First-principles data

| Formula | Space group | Method | Density of electronic states g(E) within roughly 0.4 eV on either side of the Fermi level [states/eV per atom] | Isotropic shear modulus μ (Hill approximation) [GPa] | Polycrystalline Young's modulus (Hill) [GPa] | Voigt-Reuss-Hill Poisson ratio ν_VRH | Aggregate compressional wave velocity V_P [km s⁻¹] | Speed of sound (shear waves, polycrystal) [km s⁻¹] |
|---|---|---|---|---|---|---|---|---|
| intermetallic Y3Ga | Cmmm | HSE06 hybrid DFT | 0.866 | 30.30 | 75.61 | 0.248 | 4.297 | 2.488 |